Calculated properties

compound & symmetry & system & theory & total spin moment ms of the cell [Bohr magnetons] & highest spin magnetic moment among all atomic sites [Bohr magnetons] \\
\hline
ordered Sn₀.₅Si₀.₅C & P6₃mc & Bi-for-Sn substitution, 25% Bi-doped & WC & 1 & 0.369 \\